Simulation summary

At the DFT-PBEsol level, ordered Ga<sub>0.5</sub>Al<sub>0.5</sub>P [P-4m2] shows a lattice constant a of 3.858 Å, a lattice parameter c of 5.453 Å, a density of 3.246 g/cc, an avg. NN distance r<sub>NN</sub> of 2.361 Å and a mean nearest-neighbour (NN) distance of phosphorus for a coordination number of 4 of 2.362 Å.